Computed values

We ran r2SCAN+rVV10 on Cu1 Hf1 Rb1 S3 (Cmcm) and found that its formation energy per atom is -1.49 eV/atom.
When As1 Mn2 Te1 (I4/mmm) is calculated with r2SCAN+rVV10, the theoretical minimum vertical gap between the valence and conduction bands is 0.53 eV.